DFT results

formula; symmetry; method; ΔEf [eV per atom]
Y4TaN5; I4; r²SCAN+rVV10; -1.85
Sr3SbBr3; Pm-3m; r2SCAN; -2.04
Ti4ON3; Pm-3m; r2SCAN; -2.10
MnFeCo2Ni2GaGe; P-4m2; r2SCAN; -0.27